First-principles data

rhombohedral Y$_8$SiAs$_4$S$_3$ [R-3m, no. 166], neutral $\mathrm{Vac_{As}}$ (site 1 of 2), cell size N$_{atoms}$ = 32 / r2SCAN / density of states within about 0.4 eV of the Fermi energy 0.286 states/eV per atom
monoclinic Mo$_2$P$_3$As [Cm, no. 8], neutral $\mathrm{As_{P}}$ (next to 1 As and 4 Mo), cell size N$_{atoms}$ = 36 / r2SCAN / density of states within about 0.4 eV of the Fermi energy 0.173 states/eV per atom
trigonal RuBa$_3$Sb$_2$O$_6$ [P-3m1, no. 164] / HSE06 / density of states within about 0.4 eV of the Fermi energy 0.212 states/eV per atom
rhombohedral Zn$_4$Sc$_2$YMg [R-3m, no. 166], $\mathrm{La_{Y}}$, 25% La doping / HSE12 / density of states within about 0.4 eV of the Fermi energy 0.461 states/eV per atom
ZrNiGe2 [P4/nmm] / BLYP / density of states within about 0.4 eV of the Fermi energy 0.646 states/eV per atom
tetragonal Au$_3$BaSi [I4mm, no. 107], $\mathrm{Li_{Au}}$ (9-fold site), 1 in every 15 substituted / PBEsol / density of states within about 0.4 eV of the Fermi energy 0.413 states/eV per atom
tetragonal SnMg$_4$Sr$_2$Ge$_3$ [P-4m2, no. 115], neutral $\mathrm{Vac_{Mg}}$ (site 2 of 3), cell size N$_{atoms}$ = 30 / optB86b-vdW / density of states within about 0.4 eV of the Fermi energy 0.358 states/eV per atom
cubic SnAl$_4$Y [F-43m, no. 216] / PBEsol / density of states within about 0.4 eV of the Fermi energy 0.594 states/eV per atom
Rb2NbCl6 [Fm-3m] / MS-B86bl / density of states within about 0.4 eV of the Fermi energy 0.820 states/eV per atom
RuCu3Al8 [Pm-3m] / optB88-vdW / density of states within about 0.4 eV of the Fermi energy 0.423 states/eV per atom
tetragonal Ga$_3$Zn$_4$PdLa$_2$ [P-4m2, no. 115], neutral $\mathrm{Vac_{La}}$, cell size N$_{atoms}$ = 30 / HSE06 / density of states within about 0.4 eV of the Fermi energy 0.337 states/eV per atom
trigonal LaCa$_2$Se$_3$ [P-3m1, no. 164], neutral $\mathrm{B_{i}}$, cell size N$_{atoms}$ = 24 / r²SCAN+D3(BJ) / density of states within about 0.4 eV of the Fermi energy 0.213 states/eV per atom
triclinic Sn$_6$As$_2$Se$_3$S [P-1, no. 2], neutral $\mathrm{Vac_{As}}$, cell size N$_{atoms}$ = 36 / HSE06 / density of states within about 0.4 eV of the Fermi energy 0.249 states/eV per atom
rhombohedral Cr$_4$SbSe$_8$ [R-3m, no. 166] / r2SCAN / density of states within about 0.4 eV of the Fermi energy 0.376 states/eV per atom / spin polarisation in the vicinity of the Fermi level 72.82 % / largest local spin magnetic moment μ$_{spin}$ 3.234 Bohr magnetons
tetragonal PtTa [P4/nmm, no. 129], $\mathrm{Co_{Pt}}$, 1 in every 16 substituted / r²SCAN+rVV10 / density of states within about 0.4 eV of the Fermi energy 0.470 states/eV per atom
trigonal manganese ditelluride [P-3m1, no. 164], $\mathrm{Ga_{Mn}}$, 1 in every 9 substituted / HSE06 / density of states within about 0.4 eV of the Fermi energy 0.355 states/eV per atom / spin polarisation in the vicinity of the Fermi level 55.05 % / total spin magnetic moment of the cell 24.25 Bohr magnetons / largest local spin magnetic moment μ$_{spin}$ 4.071 Bohr magnetons